Calculations on ZnTe (P63/mmc) (under 4 GPa) with AM05 yield a calculated E_g of 0.00 eV. When ZnTe (F-43m) at ambient pressure is measured, the band gap is 2.26 eV (298 K).